DFT results

crystal & space group & case & functional & lowest zone-center optical phonon frequency (negative if imaginary) [cm-1] & mean high-frequency relative permittivity & long-wavelength index of refraction (isotropic average) \\
\hline
GaIn3TeS3 & Pm & +1.5% biaxial strain parallel to (001) & DFT-r2SCAN & 42.37 & 8.899 & 2.983 \\